Calculated properties

At the TASK level, B on Si's site near the interface of HfO2 on Si(001) (0.0 Å into the amorphous HfO2 from interface 1, the upper (001) face of Si against HfO2) (remark: one site in one model; includes a wider rearrangement of the stack; the same calculation in HSE06 missed its lab check) shows a trap energy ET − EV for the +1/-1 transition, referenced to the Si valence band of 0.35 eV.
At the PBEsol on HSE06 geometries level, Os on Al's site in wurtzite AlN [P63mc] (charge -2, spin 3/2, about C3v symmetry, nucleus: Al with 4 N at 1.83 to 1.91 Å, 3.36 Å from the atom with the most spin, mean of 3 alike) shows an aluminum-27 nuclear quadrupole coupling eQV_zz/h of -4.51 MHz and an atomic spin population (Voronoi partitioning) of 0.014 electrons.
At the HSE06 level, C replacing O, plus added H, near the interface of an amorphous Al₂O₃ layer on amorphous InGaZnO₄ (1.2 Å into the amorphous InGaZnO4 from interface 1) (remark: one site in one model; a metastable level; the glass itself may hold the carrier; the passivant doesn't stay bonded at the defect; includes a wider rearrangement of the stack; this method missed its lab check) shows a thermodynamic charge-state transition energy (+2/+1) measured from the valence band top of amorphous InGaZnO₄ of 2.44 eV.
At the HSE06 level, a magnesium dopant on a boron site neighboring a carbon dopant on a nitrogen site in BN (boron nitride) [F-43m] (charge -1, spin 1/2, about C3v symmetry, nucleus: Mg with 3 N at 1.83 Å and 1 C at 1.88 Å, part of the defect, 1.88 Å from the atom with the most spin) shows a magnesium-25 quadrupole coupling constant eQV_zz/h of 12.5 MHz, an asymmetry of the EFG tensor of 0.00, an atomic spin population (Voronoi partitioning) of 0.092 electrons, a PAW-sphere s spin population of the atom of 0.016 electrons, an atomic p spin population ρp (PAW sphere) of 0.038 electrons and an atomic d spin population ρd (PAW sphere) of 0.015 electrons.
At the r²SCAN ΔSCF level, a Ga atom (neighbours O at 1.88, 1.92, 1.97 and 2.05 Å; H at 1.63 Å; nearest metal Zn at 2.97 Å; 1.63 Å from the defect) at an O vacancy with one H 4.1 Å away (charge -1; as H on metal; the missing O was bonded to 2 Ga and 1 Zn; the metals nearest to the vacant site are In at 2.0 Å, In at 2.1 Å, In at 2.4 Å, Ga at 2.8 Å and Ga at 3.5 Å) in a-InGaZnO₄ (remark: not checked against measurements; a learned potential made the glass; it may ionize in a larger cell; metals trap two of the electrons, and in HSE06 such forms are almost never as stable as charge +1; without the cell's charged background, about 0.2 eV higher per unit of positive charge) shows a core-electron binding energy shift ΔCEBE of Ga 2p from the Ga mean in the defect-free film of -0.46 eV.
According to rev-vdW-DF2, the band of the skeletal bend at N bonded to two C and two Mo (mixed with the rock of CH3 bonded to N; symmetric Mo-N stretch of N bonded to two C and two Mo; one mode per cell) at the reacting site before the step NMe2* → NMe* + CH3* (earlier: NMe2 is adsorbed alone) on clean (110) surface of molybdenum (1.1 nm² cell) (remark: not checked against measurements) has an infrared band strength per cell for out-of-plane polarisation of 0.0 km/mol.
According to rev-vdW-DF2, gaseous Mn(C5H4tBu)2 (from the crystal with space group P21/c, 2 formula units per primitive cell) has a lowest harmonic vibrational frequency of 26 cm-1.
At the LAK on r²SCAN geometries level, a Zn atom (bonded to 4 O; 3.82 Å from the defect) at an O vacancy with one H 4.0 Å away (charge -1; as H on metal; the missing O was bonded to 2 Ga and 2 Zn; the metals nearest to the vacant site are Ga at 1.3 Å, Zn at 1.8 Å, Zn at 2.1 Å, Zn at 3.2 Å and Zn at 3.4 Å) in amorphous Ga-Zn oxide (Ga:Zn = 1:1) (remark: such values missed their lab check; a learned potential made the glass; metals trap two of the electrons; the sign means little, as η is near 1) shows a ⁶⁷Zn quadrupolar coupling constant C_Q of 11.4 MHz.
According to r2SCAN, Cl at a vacancy trap on the C sublattice of Ta₂C (tantalum hemicarbide) [P-3m1] (remark: not checked against measurements; the lowest interstitial has a host atom off its site, which may take a high barrier to reach; in the undisturbed crystal it would dissolve less, bind to vacancies more strongly and perhaps move faster) has a log10 of the vacancy concentration per host atom required to trap 50% of the Cl at 100 °C of -48.2, a log10 of the vacancy concentration per host atom required to trap 50% of the Cl at 400 °C of -26.4 and a log10 of the vacancy concentration per host atom required to trap 50% of the Cl at 800 °C of -16.2.
At the r²SCAN+rVV10 with HSE06 band edges level, a titanium interstitial defect in clausthalite (lead selenide) (in the growth that favours it most, with chemical potentials relative to the elements of -1.45 eV for Ti) (remark: a lower state may be missing; not checked against measurements) shows a formation energy in the +4 charge state with the Fermi level at the valence band maximum of -0.22 eV, a formation energy in the +3 charge state with the Fermi level at the valence band maximum of 0.32 eV, a formation energy in the +2 charge state with the Fermi level at the valence band maximum of 1.03 eV and a ΔHf (EF = E_VBM + Eg/2) of 1.22 eV.
At the HSE06 on r²SCAN geometries level, a Zn atom (bonded to 4 O at 1.92 to 2.05 Å) in amorphous In-Ga-Zn-O (In:Ga:Zn = 1:1:4) (defect-free, quenched sample 6) (remark: such values missed their lab check; a learned potential made the glass) shows a ⁶⁷Zn quadrupolar coupling constant C_Q of 20.7 MHz.
According to PBE0-D3(BJ)//ωB97X-D3(BJ), the reactant complex of the gas-phase ligand exchange Ta(C2H5)F4 + Zn(C2H5)2 → Ta(C2H5)2F3 + Zn(C2H5)F (singlet) (remark: not checked against measurements) has a H_rel (298 K, separated reactants as zero) of -22.8 kJ/mol.
According to r2SCAN, interstitial oxygen neighboring a tantalum dopant on a zirconium site in monoclinic zirconium dioxide (charge -1, atom: O with 1 Ta at 2.02 Å, 2 Zr at 2.16 to 2.25 Å and 5 O at 2.31 to 2.60 Å, part of the defect) has an O Bader charge q (ground state) of -1.23 e.
At the ωB97X-D3(BJ) level, the gas-phase oxidative addition Ir(EtCp) + HBr → IrH(EtCp)Br shows a q(Ir) (Hirshfeld, reactant 1) of 0.04 e, a reacting Br-H bond distance in reactant 2 of 1.42 angstrom, a Mayer bond index for the Br-H bond that reacts in the second reactant of 0.99 and a net atomic charge of Br in the second reactant from Hirshfeld analysis of -0.10 e.
At the r²SCAN+rVV10 level, single Sr atom on free-standing ML 1H-WS₂ with an in-plane S divacancy, both vacancies in the top face at adjacent sites (where it lands from above) (remark: this method missed its lab check) shows a vertical displacement from the sheet midplane, upward positive of 2.79 angstrom.
At the r²SCAN-D4/SMD//B3LYP-D4 level, the aqueous cleavage of the Ge-O bond of Ge(GeH3)(OH)2-OGeH3 (a cluster model of germanium's native oxide) by water (3 further explicit waters, in pure water, associative path) (remark: this method missed its lab check) shows a Gibbs free energy of the reactant complex relative to the separated reactants at 25 °C of 11.2 kJ/mol, a ΔG_TS1 vs. isolated reactants (Ge–O bond making plus 2 H transfers, T = 25 °C) of 74.3 kJ/mol, a free energy ΔG of the reaction intermediate referenced to infinitely separated reactants (adduct, 25 °C) of 37.7 kJ/mol and a product-complex free energy at 25 °C, referenced to the free reactants of 16.8 kJ/mol.
At the r²SCAN+rVV10 level, Sb-substituted wurtzite GaN (16.7% cation-site substitution) (stress-free, one quasi-random Ga40Sb8N48 cell, lowest unconstrained path found for polarization reversal in 48 formula units) (remark: not checked against measurements; may not be the barrier out of the starting state; the saddle is unconfirmed) shows a switching barrier Eb of 61.2 meV per formula unit.
At the optB86b-vdW on r²SCAN geometries level, Cr migration by the vacancy mechanism in NbC [Fm-3m] (on Nb's site, paired with a vacancy of Nb) (remark: the same calculation in r2SCAN missed its lab check) shows an Ea for diffusion at constant cv of 4.42 eV.
At the HSE06 ΔSCF on r²SCAN+rVV10 geometries level, an N atom (bonded to 2 C and Si, and to Si of the surface) of intact adsorbed SiMe2(NMe2)2 on fluorine-terminated (101) surface of α-cristobalite SiO₂ with 4.9 F atoms/nm² (coverage 0.61 per nm²) (remark: its lab check passed, but had no case like this) shows a N 1s binding energy (referenced to the vacuum level of the adsorbate-free surface, calibrated to one measured line) of 405.76 eV.
At the DD-r²SCAN level, a palladium dopant on a gallium site in cubic gallium arsenide (net spin 2 μB at charge -1 and 1 μB at charge -2) (remark: the spin is unsure) shows a ΔQ (-1/-2) of 2.85 amu^½ Å and a largest single-atom relaxation between charge states -1 and -2 of 0.10 angstrom.
At the r²SCAN+rVV10 level, a surface Al atom (bonded to 3 O, and to F of the adsorbate; 0.2 Å above the adsorbate-free surface's top heavy atom) beside intact adsorbed CH2F2 on bare α-Al₂O₃ (0001) substrate (coverage 0.73 per nm²) shows a shortest Al-O bond distance of 1.70 angstrom, a max. Al-O bond distance of 1.71 angstrom and a length of the Al-F bond to the adsorbed species of 1.91 angstrom.
At the rev-vdW-DF2 level, an ordered monolayer of the alkyne C20H38 (R-C≡CH → RCC* + ½ H2, R = octadecyl) on bare Al(111) (4.84 molecules per nm², 1 per cell) (remark: this kind of calculation missed its lab check; such changes were mostly too negative; a thicker slab binds a little more weakly) shows a Φ_coated − Φ_uncoated of -1.45 eV.
According to r2SCAN, an SnS-type monolayer of Si2SeTe (Si and Se above, Si and Te below) (in a form with the polar displacement along the diagonal, on its own relaxed lattice) (remark: not checked against measurements; the gap closes away from the polar form, so it's sensitive to the k-mesh) has an E − E_polar of 91.86 meV per 4-atom cell.
At the PBEsol on rescaled r²SCAN geometries level, an isolated [110] nanowire with a diameter of 0.56 nm, made of PtAl₂ (platinum dialuminide) [Fm-3m] (6 atoms per repeat, as Al4Pt2) (remark: not checked against measurements; partly reconstructed from the ideal cut) shows an energy per atom relative to the bulk crystal at 0 K of 1.394 eV atom⁻¹ and an effective surface energy γ_eff at 0 K (excess energy per nominal area) of 1.83 J/m².